crystal	case	theory	remark	result
cubic aluminum arsenide	Ti-on-Al substitution	r2SCAN with HSE06 band edges	less sure for a partly filled d or f shell; this method missed its lab check	transition level above valence band (+1/0) 1.01 eV; transition level below conduction band (+1/0) 1.08 eV; transition level above valence band (0/-1) 1.81 eV; transition level below conduction band (0/-1) 0.28 eV
gas-phase reaction MoCl4 → MoCl3 + Cl	-	RPBE//PBE0-D3(BJ)	-	reaction enthalpy at 298 K 327.9 kJ/mol
amorphous InGaZnO4	In atom (bonded to 5 O; 2.81 Å from the defect) at an O vacancy holding one H (charge -1; as H on metal; the missing O was bonded to 3 In and 1 Zn; nearest metals In at 2.1 Å, Zn at 2.3 Å, In at 2.5 Å, In at 2.8 Å and Ga at 3.0 Å)	HSE06 on r2SCAN geometries	such values missed their lab check, which had only other elements; a learned potential made the glass; it may ionize in a larger cell; metals trap two of the electrons, and in HSE06 such forms are almost never as stable as charge +1; includes a lasting rearrangement of the glass; the sign means little, as η is near 1	quadrupole coupling C_Q of ¹¹⁵In -173 MHz
amorphous HfO2 on an amorphous Al2O3 substrate	O atom (bonded to 2 Hf at 1.93 to 1.94 Å with an angle of 154°; 5.7 Å from the defect's centre; 4.7 Å into the amorphous HfO2 from the interface) at an O vacancy (charge -1; spin moment 1 μB; 1.7 Å into the amorphous HfO2 from the interface) in a stack	r2SCAN ΔSCF on HSE06 geometries	atoms' shifts narrowly missed their lab check; one small model of the interface; the mean of any spin-split line; includes a wider rearrangement of the stack	core-level O 1s binding-energy shift (relative to the mean line inside the amorphous HfO2 without the defect) -0.37 eV